Simulation summary

[r²SCAN+rVV10] GeMg₄Pt₄Sb₃ (space group P4̄3m, No. 215): width of the clear window above the lowest plasmon = 0.00 eV, width of the hyperbolic range of photon energy = 0.00 eV, chroma C* = 47, lightness L* = 73, redness a* = 27, yellowness b* = 39
[GGA-PBEsol] AsGeTa (space group P4/nmm, No. 129): bulk modulus = 161 GPa
[r²SCAN+rVV10] (100) AsBaCsSe₄ surface (space group Pnma, No. 62): surface energy = 0.20 J/m²
[r²SCAN] BBe₂Sc (space group Cmcm, No. 63): formation energy = -0.32 eV per atom
[r²SCAN] C₅Si₂ (space group Pna2₁, No. 33): formation energy = 1.07 eV per atom
[r²SCAN+rVV10] KLiBa2Ag2Te6 (space group Pmmn): density = 5.88 g/cm³, energy above competing phases = -16 meV/atom, cohesive energy = 3.46 eV/atom, states at Fermi level = 0.09 per eV per atom
[r²SCAN] CaTe (space group P6₃/mmc, No. 194): density = 4.27 g/cm³, energy above competing phases = 14 meV/atom, cohesive energy = 4.09 eV/atom; vs lab value: CaTe (B1, Fm-3m): density = 4.33 g/cm³; CaTe (Fm-3m): cohesive energy = 662 kJ/mol (heats of formation)
[HSEsol] Al₄BeTe₇ (space group P2₁, No. 4): magnetic moment = 0.00 μB per atom